Calculated properties

La5O9Y (space group P3m1, trigonal) by PBEsol (remark: doubtful) => electron band mass 1.80 m₀
Al4As7In3 (space group R3m, rhombohedral) by vdW-DF-C09 => electron band mass 0.06 m₀
disodium hexabromoplatinate (space group R-3, rhombohedral) by rVV10 => electron band mass 1.76 m₀
BeCdGe2As4 (space group I-4) by rev-vdW-DF2 (remark: doubtful) => electron band mass 0.04 m₀
HfInLiPt (space group F-43m, cubic) by WC => electron band mass 1.27 m₀
AsO6SbSn (space group P312, trigonal) by HSE06 => electron band mass 0.34 m₀
CsK3Au2Bi2 (space group Pm) by r2SCAN => electron band mass 0.29 m₀
Al2HfN4Zn (space group I-42m, tetragonal) by BLYP+U => electron band mass 0.53 m₀
As2B5Bi2Sb (space group R3m, rhombohedral) by revTPSS (remark: doubtful: the gap is so narrow that the bands may be inverted) => electron band mass 0.30 m₀
BeZnSi2Sb4 (space group I-4) by PBEsol => electron band mass 0.36 m₀
Ga2TeSe (space group R3m) by PBEsol+D3 (remark: doubtful: the gap is so narrow that the bands may be inverted) => electron band mass 0.07 m₀
Ca3F3N (space group Pm-3m, cubic) by TASK => electron band mass 0.71 m₀
H6NaRb2Rh (space group P-3m1, trigonal) by PBEsol => electron band mass 0.97 m₀
ordered Ag2AuTa0.5Nb0.5S4 (space group P-4m2, tetragonal) by r2SCAN-L => electron band mass 0.43 m₀
Ca3BeN2O (space group P4/mmm) by r2SCAN => electron band mass 0.38 m₀
ordered Mg0.6Hg0.4Se0.6Te0.4 (space group Cm, monoclinic) by r2SCAN => electron band mass 0.14 m₀
Au2Ga2Se3Te (space group C2) by r2SCAN => electron band mass 0.07 m₀
Li2CdSnSe2Te2 (space group C2) by TPSS => electron band mass 0.16 m₀
ordered Mg0.5Cd0.25Zn0.25Se (space group R3m, rhombohedral) by PBEsol => electron band mass 0.12 m₀
ordered LiMg0.5Zn0.5N (space group R3m, rhombohedral) by r2SCAN+D4 => electron band mass 0.22 m₀
GaN4Sc2Y (space group Pm, monoclinic) by r2SCAN (remark: doubtful) => electron band mass 0.40 m₀
MgHgO2 (space group C2/c) by r2SCAN => electron band mass 0.49 m₀
ordered SrCaMgAs0.5P1.5 (space group Cm, monoclinic) by HSE06 => electron band mass 0.34 m₀
BeKP (space group P-6m2, hexagonal) by PBEsol => electron band mass 0.50 m₀
STe2Zn3 (space group P63mc, hexagonal) by LDA (remark: doubtful: the gap is so narrow that the bands may be inverted) => electron band mass 0.11 m₀
Al6AsSb5 (space group P3m1) by HSE06 => electron band mass 0.16 m₀
ordered Hg0.125Zn0.875S0.5Se0.5 (space group P3m1, trigonal) by PBEsol => electron band mass 0.09 m₀
ZnC2N2S2 (space group C2/m) by HSE06 => electron band mass 1.04 m₀
Li2BeSnTe4 (space group I-4) by PBEsol => electron band mass 0.43 m₀
Ac3H3LiNa2Sb3 (space group R32, rhombohedral) by r2SCAN => electron band mass 0.28 m₀
CsAsSTe (space group R3m) by r2SCAN => electron band mass 0.16 m₀
CdCu2S2Se2Sn (space group C2, monoclinic) by HSE06 => electron band mass 0.12 m₀